At the r2SCAN+rVV10 level, Sn(101) on TaN(11-20) [P-6m2] shows an interface separation energy of 2.49 J/m^2, a minimum interfacial distance of 2.18 angstrom and a work function difference (Sn minus TaN) of -0.539 eV.
According to r2SCAN+rVV10, Ag(111) on Si2N2O(010) (remark: this method failed a lab check: work of separation) has an interface separation energy of 1.26 J/m^2.
At the r2SCAN+rVV10 level, Ni3N(0001) on NiAl(110) shows an interface separation energy of 4.07 J/m^2, a minimum interfacial distance of 2.27 angstrom and a work function difference (Ni3N minus NiAl) of 0.331 eV.
At the r2SCAN+rVV10 level, Ti3InN(100) on Au(111), fit 4 shows an interface separation energy of 2.80 J/m^2, a minimum interfacial distance of 2.63 angstrom and a work function difference (Ti3InN minus Au) of -1.57 eV.
At the r2SCAN+rVV10 level, Mo5Ge3(110) on CoGa(110) shows an interface separation energy of 3.32 J/m^2, a minimum interfacial distance of 2.27 angstrom and a work function difference (Mo5Ge3 minus CoGa) of -0.448 eV.
At the r2SCAN with HSE06 band edges level, Y3Si5 in contact with GaAs(001) (remark: this method failed a lab check: a barrier's change between two contacts on one III–V crystal; this method failed a lab check: a barrier's change between two nitrides or other such compounds on Si or Ge) shows an n-type Schottky barrier height of 0.378 eV and a p-type Schottky barrier height of 0.847 eV.
According to r2SCAN+rVV10, Nb2AlC(0001) on AlGaN2(100) [wurtzite (11-20)] has a minimum interfacial distance of 2.17 angstrom and an interface dipole potential of 0.654 eV.
According to a dielectric-dependent hybrid+SOC, β-(Al0.75Ga0.25)2O3/β-(Al0.375Ga0.625)2O3 grown on β-(Al0.75Ga0.25)2O3(001) has a CBO (β-(Al0.375Ga0.625)2O3 − β-(Al0.75Ga0.25)2O3) of -0.744 eV, a computed band gap of β-(Al0.75Ga0.25)2O3 of 7.04 eV and a computed band gap of β-(Al0.375Ga0.625)2O3 of 6.11 eV.
At the r2SCAN+rVV10 with HSE06 band edges level, I-42d AgAlTe2(101) on Pm-3m CsHgF3(110) shows a VBO (AgAlTe2 − CsHgF3) of 2.19 eV and a CBO (AgAlTe2 − CsHgF3) of 1.82 eV.
According to r2SCAN+rVV10, Rh(100) on TiSi(210), fit 4 has an interface separation energy of 4.90 J/m^2, a minimum interfacial distance of 2.19 angstrom and a work function difference (Rh minus TiSi) of 0.693 eV.
According to r2SCAN+rVV10 with HSE06 band edges, LaYO3(110) covered by LaPd3(111), fit 2 (remark: this method failed a lab check: a barrier's change between two metals on one substrate) has an n-type Schottky barrier height of 3.14 eV and a p-type Schottky barrier height of 3.22 eV.
At the r2SCAN+rVV10 level, RbLuO2(10-14) on YOF(0001), fit 2 shows an interface separation energy of 0.583 J/m^2, a minimum interfacial distance of 2.30 angstrom and an interface dipole potential of -1.80 eV.